Simulation summary

the reaction CH3CH2OH* → CH3CH2O* + H* on Ir(111) precovered with 1.9 (EtCp) per nm², 1.61 nm² cell / harmonic transition-state theory on rev-vdW-DF2 (remark: this method missed its lab check on clean surfaces' barriers; any barrier to entering the layer is left out) / decadic logarithm of the reactive sticking coefficient at 300 °C in the absence of blocking by the layer -3.3